Within r2SCAN+rVV10, the reaction SiH2Cl2(g) → SiH2Cl* + Cl* (dissociative adsorption; the two halves go to the two atoms of one dimer) at whichever two nearby dimer atoms give the lowest path (bare Si and bare Si) on adsorbate-free Si(001)-(2×1) strained biaxially by +1.5% in the surface plane (slab model with a 2.44 nm² lateral cell) is found to have a d(Si-Si) of the new bond, product of 2.33 Å and a formed Cl-Si bond length in the final state (FS) of 2.08 Å.